Calculated properties

Task: estimate the PBE0-D3(BJ)//ωB97X-D3(BJ) result for InF(OH) → InF + OH (gas phase) (remark: not checked against measurements).
Answer: bond dissociation energy at 0 K 1.49 eV

Task: estimate the optB88-vdW//rev-vdW-DF2 result for MoF* on F-precovered Mo(110), 3.6 F nm⁻² (surface cell area 1.12 nm²) (remark: the same calculation in rev-vdW-DF2 missed its lab check on clean surfaces).
Answer: formation energy (against Mo(s), HF(g) and H2(g)) -0.51 eV and change in adsorption energy from the clean surface (positive if weaker) -0.01 eV

Task: estimate the r2SCAN+rVV10 result for pseudomorphic Ag on Pd(100).
Answer: biaxial misfit strain (positive if stretched) (against its own fcc (100)) -4.6 %

Task: estimate the CCSD(T)//ωB97X-D3(BJ) result for the gas-phase reaction between ZrF$_4$ and SiH$_3$ yielding ZrF$_3$ and SiH$_3$F by abstraction (remark: the same calculation in ωB97M-V missed its lab check on transition metals' reaction enthalpies).
Answer: reaction enthalpy at 298 K 25.5 kJ/mol

Task: estimate the ωB97X-D3(BJ) result for gaseous RuF(CO)3⁻ (singlet, anion of: tricarbonylfluororuthenium).
Answer: largest C-Ru-F angle 169 degrees

Task: estimate the ωB97M-V//ωB97X-D3(BJ) result for the gas-phase dissociative electron attachment e⁻ + ZnMe(NC4H8) → Zn(NC4H8) + CH3⁻ (ligand: pyrrolidino) (remark: not checked against measurements).
Answer: thermochemical threshold energy at 0 K 3.21 eV

Q: What does HSE06 on r2SCAN geometries give for a Zn atom (neighbours O at 1.89, 1.93, 1.97 and 2.03 Å; nearest metal Zn at 2.96 Å; 5.11 Å from the defect) at an O vacancy holding one H (charge 0; as H on metal; the missing O was bonded to 2 Ga and 1 Zn; nearest metals Ga at 1.9 Å, Ga at 1.9 Å, Zn at 2.0 Å, Ga at 3.6 Å and Ga at 3.6 Å) in amorphous oxide of Ga and Zn in the atomic ratio 1:1 (remark: a learned potential made the glass; it may ionize in a larger cell; this form is never the stable one in HSE06)?
A: The net s spin on the atom (in its PAW sphere) is 0.003 electrons, the net p spin on the atom (in its PAW sphere) is 0.004 electrons and the net d spin on the atom (in its PAW sphere) is 0.003 electrons.

Q: What does r2SCAN+rVV10 give for CoCp2 adsorbed on a free monolayer of MoS2 (coverage 0.72 per nm², intact) (remark: the gap nearly closes, so it's sensitive to the cell and method)?
A: The deformation energy of the surface is 0.00 eV, the deformation energy of the adsorbate is 0.05 eV, the interaction energy of the deformed adsorbate and surface is -0.76 eV and the nonlocal dispersion term of the adsorption energy is -0.40 eV.

Q: What does LAK + defect scattering theory give for silicon-site chlorine in tetragonal Mo$_5$Si$_3$ (space group I4/mcm) (Si(8h)) (remark: not checked against measurements)?
A: The residual resistivity in the dilute limit (averaged over directions) is 27.8 μΩ cm per at.%.

Task: estimate the PBEsol (partly with r2SCAN force constants) + T-matrix and Boltzmann transport result for an interstitial copper atom in zinc-blende InP (charge state +1, free-carrier scattering neglected, defect concentration 1 × 10²⁰ cm⁻³) (remark: the same calculation in r2SCAN missed its lab check on dopants that give free carriers; the defect's scattering is probably a little low; rough, as an atom is too loosely held to be harmonic).
Answer: lattice thermal conductivity at 300 K (with only the defect's force-constant change, as if it had no mass) 22.4 W/(m K)

Task: estimate the HISS result for low-density a-InGaZnO$_4$ containing one V_O, ρ = 5.53 g cm⁻³ (E$_F$ at CBM, ½O$_2$ as reference state, 168-atom structure no. 4) (remark: a learned potential made the glass; not checked against measurements; corrected for the glass's own relaxation).
Answer: formation energy at the most stable site (charge +2) 3.77 eV

Task: estimate the PBE0-D3(BJ)//ωB97X-D3(BJ) result for the gas-phase dissociation MoO2Cl2(NHMe2) → MoO2Cl2 + HNMe2 (remark: not checked against measurements).
Answer: bond dissociation energy at 0 K 0.92 eV

Task: estimate the HSE06 result for a nitrogen–copper defect pair (N$_\text{O}$–Cu$_\text{i}$) in alpha-quartz SiO$_2$ (charge +1, spin 1/2, about C1 symmetry, nucleus: O with 2 Si at 1.63 to 1.64 Å, 2.64 Å from the atom with the most spin).
Answer: principal ¹⁷O hyperfine value (smallest in size) -8.54 MHz, principal ¹⁷O hyperfine value (middle in size) -8.86 MHz, principal ¹⁷O hyperfine value (largest in size) -16.7 MHz and core-polarization part of the isotropic ¹⁷O hyperfine coupling 1.69 MHz

Task: estimate the RPBE//rev-vdW-DF2 result for breakdown of Al(CH$_3$)$_2$Cl already adsorbed on Al/Ir-terminated IrAl(110) into Al(CH$_3$)Cl* and CH$_3$* (remark: this method puts whole depositions too far uphill).
Answer: reaction energy (each species adsorbed separately) -0.32 eV

Q: What does rev-vdW-DF2 give for the reaction Ti(N(CH3)2)2CpN* → Ti(N(CH3)2)CpN* + N(CH3)2* on N/Ti-terminated TiN(100) (remark: the saddle has no imaginary mode on a rigid slab; the barrier may be too low, as DFT didn't follow the whole path)?
A: The Ti-N distance in the transition state (breaking bond) is 2.65 Å, the net Bader charge on the adsorbate in the transition state is -1.08 e and the zero-point correction to the forward barrier is 0.04 eV.

Q: What does r2SCAN give for an O atom (bonded to 2 In and 1 Zn; to 2 In, 1 Ga and 1 Zn without the defect; 2.11 Å from the defect) at an O vacancy holding one H (charge -1; as H on metal; the missing O was bonded to 3 In and 1 Zn; nearest metals In at 1.7 Å, Zn at 2.1 Å, In at 2.5 Å, In at 2.6 Å and In at 3.4 Å) in amorphous indium gallium zinc oxide with an atomic ratio of In:Ga:Zn = 5:1:3 (remark: such values missed their lab check; a learned potential made the glass; it may ionize in a larger cell; metals trap two of the electrons, and in HSE06 such forms are almost never as stable as charge +1)?
A: The quadrupole coupling C_Q of ¹⁷O is 4.07 MHz and the field-gradient asymmetry η is 0.58.

Task: estimate the r2SCAN result for zirconium-site mercury in monoclinic ZrO$_2$ (space group P2$_1$/c) (total spin moment of 1 μB in the +1 charge state and 0 μB in the 0 charge state, with a metastable structure in the +1 charge state).
Answer: mass-weighted displacement ΔQ between the charge states (+1/0) 2.59 amu^½ Å and largest displacement of an atom between the charge states (+1/0) 0.17 Å

Q: What does PBE0-D3(BJ)//ωB97X-D3(BJ) give for the gas-phase dissociative electron attachment e⁻ + SrMe2 → SrMe⁻ + CH3 (remark: not checked against measurements)?
A: The thermochemical threshold energy at 0 K is 1.05 eV.

Task: estimate the BEEF-vdW on rescaled rev-vdW-DF2 geometries result for Si-terminated tetragonal MoSi$_2$(112) with one Mo atom 5.0 Å below the surface replaced by Ni (remark: the same calculation in rev-vdW-DF2 missed its lab check on pure metals).
Answer: substitution energy (Ni taken from ferromagnetic solid Ni, Mo returned to solid Mo) 1.87 eV

Task: estimate the optB88-vdW//rev-vdW-DF2 result for an adlayer of atomic O on Ru(10-11) (0.93 nm² cell) (remark: the surface itself rearranges; at best metastable in rev-vdW-DF2; a forced packing, past saturation; may be far too high, as forms that rebuild the surface were set aside).
Answer: mean formation energy per adsorbate (17.3 per nm², against O2(g)) -1.83 eV

Task: estimate the rev-vdW-DF2 result for Al(NMe2)3 adsorbed on bare Co(0001) (molecularly adsorbed at 0.68 per nm²) (remark: the same calculation in r2SCAN+rVV10 missed its lab check; counts from the monomer, though the vapour can be largely dimers).
Answer: adsorption energy (negative if bound) -2.30 eV

Task: estimate the r2SCAN+rVV10 result for a single Mo adatom on Cu(100) with In in a quarter of its top layer (remark: this method missed its lab check on metal adatoms; functionals disagree on its spin; the added element's arrangement is assumed; one such structure, met by chance).
Answer: adsorption energy from the free atom, once it has entered or rearranged the surface -3.462 eV

Task: estimate the r2SCAN+rVV10 result for the reaction H* → H(g) (desorption of a radical) at a surface Si atom on hydrogen-covered 4H-SiC(0001) (0.98 nm² surface cell).
Answer: length of the Si-H bond before it breaks 1.49 Å

Q: What does r2SCAN ΔSCF on r2SCAN+rVV10 geometries give for a C atom (bonded to 3 H and Ga; C-Ga 1.96 Å) of intact adsorbed GaMe3 on bare monoclinic HfO2(-111) (coverage 0.76 per nm²) (remark: not checked against measurements)?
A: The core-level C 1s binding-energy shift (relative to C bonded to 3 H and Ga in gaseous GaMe3) is -1.22 eV, the initial-state part of the C 1s shift (relative to C bonded to 3 H and Ga in gaseous GaMe3) is -0.25 eV and the final-state (screening) part of the C 1s shift (relative to C bonded to 3 H and Ga in gaseous GaMe3) is -0.97 eV.

Task: estimate the B2GP-PLYP-D3(BJ)//ωB97X-D3(BJ) result for the dissociative attachment of a free electron to CF$_3$OH (gas phase, products CF$_2$OH⁻ and F) (parent molecule: trifluoromethanol) (remark: not checked against measurements).
Answer: thermochemical threshold energy at 0 K 4.09 eV

Task: estimate the scalar-relativistic r2SCAN result for a neutral Co atom interacting with a neutral Hg atom in vacuum (pair potential normalized to the Coulomb repulsion of the bare nuclei, lowest electronic state obtained) (remark: not checked against measurements).
Answer: screening function (0.35 Å apart) 0.0864, screening function (0.4 Å apart) 0.0672, screening function (0.45 Å apart) 0.0532, screening function (0.5 Å apart) 0.0427, screening function (0.6 Å apart) 0.0274 and screening function (0.7 Å apart) 0.0176

Q: What does B3LYP-D4/C-PCM give for the aqueous cleavage of the Zn-O bond of Zn(OH)(H2O)2-OIn(OH)2(H2O) (a cluster model of an oxide of In, Ga, Zn or Sn, such as IGZO or ITO) by oxalic acid (3 additional explicit H₂O, etchant at 1 mol L⁻¹, path starting with binding of the new group at the metal center) (remark: this method missed its lab check; rough, as its top isn't a saddle; the metal has fewer neighbors than in many solids, so may react far more easily than its film; the metal may hold too few waters; ωB97M-V's barriers on metals are below measured ones; forms with a further bridge, which can be much lower, were left out)?
A: The Gibbs energy rise at 25 °C (between the two points that set ωB97M-V's barrier) is 43.8 kJ/mol.

Q: What does rev-vdW-DF2//r2SCAN+rVV10 give for the reaction GaCl3(g) → GaCl2* + Cl* (dissociative adsorption; GaCl2 goes to the Ga atom and Cl to the N atom) at two bonded surface atoms (bare Ga and bare N) on clean GaN(11-20) (1.14 nm² cell) (remark: r2SCAN+rVV10 missed its lab check on barriers; a lower path may exist; its electronic state is in doubt)?
A: The activation barrier (from the adsorbed state) is 2.92 eV and the transition-state energy (relative to the separated reactants) is 0.16 eV.

Q: What does r2SCAN give for the vacancy Frank partial in cubic InAs (space group F$\bar{4}$3m) (b = 1/3⟨111⟩, line direction ⟨110⟩, stacking fault on (111), lowest-energy core structure found, dislocation dipole array with core separation 16 Å) (remark: not checked against measurements; the cell has little or no gap, so it may not be converged)?
A: The shortest In-As bond (at the As core) is 2.58 Å, the longest In-As bond (at the As core) is 3.01 Å, the shortest As-As bond (at the As core) is 2.50 Å and the longest As-As bond (at the As core) is 2.52 Å.

Q: What does HSE06 give for Nb6Zn7 (space group R-3m) (r2SCAN structure)?
A: The mean Fermi velocity is 4.38 ×10⁵ m/s.

Task: estimate the HSE06 result for a single Si vacancy in the near-interface region of Si$_4$O$_5$N$_2$ on (001)-oriented Si (interface 2, 3.3 Å deep in Si, site with Si coordination number 4, μ$_e$ at the VBM of Si, Si as the atomic reservoir) (remark: one site in one model; includes a wider rearrangement of the stack; not checked against measurements).
Answer: formation energy (charge -2) 5.16 eV

Q: What does HSE06 + Boltzmann transport with a constant mean free path give for hexagonal CaGaGe (space group P6$_3$/mmc) (structure optimized with r2SCAN) (remark: not checked against measurements)?
A: The transverse orbital magnetoresistance Δρ/ρ (averaged over three axes, with field times mean free path at 100 T nm) is 1.2 %, the transverse orbital magnetoresistance Δρ/ρ (averaged over three axes, with field times mean free path at 1000 T nm) is 51 %, the longitudinal orbital magnetoresistance Δρ/ρ (averaged over three axes, with field times mean free path at 100 T nm) is 0.40 % and the longitudinal orbital magnetoresistance Δρ/ρ (averaged over three axes, with field times mean free path at 1000 T nm) is 11 %.